compound & space group & functional & remark & calculated E_gap [eV] \\
\hline
Nd4CuTe3 & Cmmm, No. 65 & DFT-HSE06 & 4f levels left out & 0.00 \\
ordered Cd0.2Zn0.8Te0.2Se0.8 & Imm2, No. 44 & DD-RSH-CAM with spin-orbit coupling & - & 1.87 \\
NaC6H3O5N2·H2O & C2, No. 5 & DFT-HSE06 & - & 2.55 \\
strontium azide & Fddd, No. 70 & DFT-HSE06 & - & 5.00 \\